formula & case & functional & remark & shortest Co-O distance (center to ligand) [Å] & longest Co-O distance (center to ligand) [Å] & shortest Co-C distance (center to ligand) [Å] & longest Co-C distance (center to ligand) [Å] & smallest C4H6-Co-O angle [degrees] & largest C4H6-Co-O angle [degrees] \\
\hline
gaseous Co(acac)(C4H6)⁻ & quartet, anion of: (acetylacetonato)(butadiene)cobalt & ωB97X-D3(BJ) & a ground state's spin is unsure & 2.069 & 2.075 & 2.098 & 2.360 & 112 & 159 \\